DFT results

## 4H-SiC(000-1) with single-bilayer steps and hydrogen passivation everywhere but the reaction site, reaction SiH4(g) → SiH3* + H* (dissociative adsorption) at two neighbouring atoms of a step's edge (bare Si and bare Si), 2.62 nm² cell
r2SCAN+rVV10 results
length of the new Si-Si bond in the product: 2.38 Å
length of the new H-Si bond in the product: 1.49 Å

## one excess Mg atom in hydrogenated a-SiCN at 39 at.% H, charge +1, Fermi level at mid-gap, mean over cells' lowest sites
DD-PBE0 on r2SCAN geometries results
remark: not checked against measurements; the glass is a bond-switching model; charge or spin leaves the guest in some cells; the glass settled further in some cells
solution energy (against a free Mg atom): -0.37 eV